## cubic diamond (C), nearest-neighbor Sn_C–Be_C pair, charge +1, spin 1/2, about Cs symmetry, nucleus: C with 4 C at 1.53 to 1.55 Å, 2.36 Å from the atom with the most spin, mean of 2 alike
HSE results
¹³C hyperfine tensor eigenvalue with the smallest absolute value: 6.17 MHz
intermediate-magnitude principal value of the ¹³C hyperfine tensor: 6.35 MHz
A(¹³C) principal value (largest in magnitude): 14.5 MHz
core spin-polarisation contribution to the ¹³C Fermi contact term: -2.80 MHz

## 4H-SiC (space group No. 186), nearest-neighbor Mg_Si–B_C pair, 4H polytype, charge -2, spin 1/2, on the quasi-cubic site of C and the quasi-cubic site of Si, about C3v symmetry, nucleus: C with 4 Si at 1.89 to 1.91 Å, 5.23 Å from the atom with the most spin
HSE results
¹³C hyperfine tensor eigenvalue with the smallest absolute value: 7.54 MHz
intermediate-magnitude principal value of the ¹³C hyperfine tensor: 7.54 MHz
A(¹³C) principal value (largest in magnitude): 8.03 MHz
core spin-polarisation contribution to the ¹³C Fermi contact term: 0.18 MHz